First-principles data

Calculations on MnFePt4Ni4 [P2/m] with GGA-PBEsol (remark: not the ground state) yield an alloy formation enthalpy from the R-3m parent compounds FePt2Ni2 and MnPt2Ni2 of 3.516 meV/atom, a Poisson's ratio (Voigt–Reuss–Hill average) of 0.329, a longitudinal wave speed cL in a polycrystal of 4.784 km/s, a polycrystalline transverse sound velocity of 2.415 km/s and a ΘD (elastic) of 344.1 K.